Computed values

Within PBE, ordered Zr0.25Ti0.75O2 (Cm) (+1.6% biaxial strain in the (100) plane) is found to have a calculated smallest direct gap of 2.929 eV. Within PET-OMat-S (machine-learned potential), ZnCdSeTe (Pmm2) (+2% uniaxial strain along [010]) is found to have a volume of 29.9 Å³ per atom. Experimentally, unstrained Fe0.5Ni0.5 (alloy, Fm-3m) has a saturation moment per atom of 1.56 μB (single crystal, 300 K, disordered, volume magnetization). L10 NiFe (P4/mmm) (+1.5% uniaxial strain along [001], other dimensions held) was studied in WC, where its net magnetic moment equals 1.63 μB per atom. HfZrNbN3 (P-3m1) (P-3m1 order with 33% unlike pairs) was studied in optB86b-vdW (remark: doubtful: it includes the strain energy of another functional's geometry), where its energy relative to the P3m1 order equals -5.332 meV/atom. Within LDA, IrNi3GeSi3 (Pm) is found to have a density of states within about 0.2 eV of the Fermi level of 0.272 states/eV per atom. FeMnSSe (R3m) was studied in MACE-MPA-0 (machine-learned potential), where its volume equals 17.5 Å³ per atom. W6RhPt (P4/mmm) (+2% biaxial strain in the (001) plane) was studied in LAK, where its density of states within about 0.2 eV of the Fermi level equals 0.814 states/eV per atom. ordered TaAs0.5P0.5 (Imm2) (+0.5% uniaxial strain along [010]) was studied in PBE, where its density of states within about 0.2 eV of the Fermi level equals 0.141 states/eV per atom, its energy relative to the unstrained cell equals 0.237 meV/atom and its uniaxial stress, positive in tension equals 1.004 GPa. MoRuNi2 (Pmmm) was studied in LDA, where its density of states within about 0.4 eV of the Fermi level equals 1.204 states/eV per atom. PbSn4Te5 (I4/mmm) was studied in PET-OMAD-S (machine-learned potential), where its formation energy equals -0.31 eV per atom. Pt5Pd3Si8 (Pm) (+2% uniaxial strain along [001]) was studied in PBEsol, where its longest distance from Pt to its first shell of neighbours equals 2.942 Å and its mean transverse strain equals -0.699 %. Within PBE, a nanosheet of SnHfS4 (on the lattice of SnPtS4) is found to have a calculated smallest direct gap of 1.125 eV. MoTaTe4 (P-3m1) was studied in rev-vdW-DF2, where its volume equals 26.1 Å³ per atom. In the lab, unstrained Ga2O3 (β, C2/m) shows a smallest direct gap of 4.9 eV (ARPES). Within PBE, β-gallium(III) oxide (C2/m) (+1% uniaxial strain along [010]) is found to have a calculated smallest direct gap of 2.174 eV. MgCoO2 (Pmn2_1) was studied in PET-OMat-S (machine-learned potential), where its volume equals 12.3 Å³ per atom. Within HSE06@PBE, Zn2SnGeO6 (R3) (-4.5% biaxial strain in the (0001) plane, other dimensions held) is found to have a calculated band gap of 3.71 eV.